{"formula": "4H-carborundum", "case": "substitutional niobium impurity at the silicon site (Nb_Si), 4H polytype, charge 0, spin 1/2, on the quasi-cubic site of Si, about C1 symmetry, nucleus: Si with 4 C at 1.85 to 1.89 Å, 3.11 Å from the atom with the most spin", "xc": "r2SCAN on HSE06 geometries", "remark": "not fully relaxed", "spin-up minus spin-down electron count in the atom's Voronoi cell [electrons]": 0.014}